DFT results

Within ωB97M-V//r2SCAN+rVV10, the reaction O-H* + AlCl3 → O-AlCl2* + HCl (first ligand exchange) on silanol-terminated SiO2(101) in the α-cristobalite structure, αOH = 4.9 OH/nm² (single silanols only) (1.63 nm² cell) (remark: not checked against measurements) is found to have an adsorption energy of the reactant before it reacts (negative values mean binding) of -1.68 eV, a ΔE_rxn from the separated reactants to the separated products of -1.33 eV, a product-complex energy relative to the separated reactants (products adsorbed, not yet desorbed) of -1.65 eV and a product desorption energy of 0.32 eV. the first intermediate in the aqueous cleavage of the Si-N bond of Si(OH)3-N(SiH3)2 (a cluster model of silicon nitride) by F⁻ with NH4⁺ (3 further explicit waters, etchant at 1 mol/L, its parts already together, associative path; at this point: adduct) was studied in ωB97M-V/SMD//B3LYP-D4, where its Si-N Wiberg bond order (bond to the leaving group) equals 0.69, its intrinsic atomic orbital partial charge on the central silicon atom equals 1.86 e, its leaving-nitrogen IAO charge equals -1.33 e and its new-bond Si–F Wiberg index equals 0.45.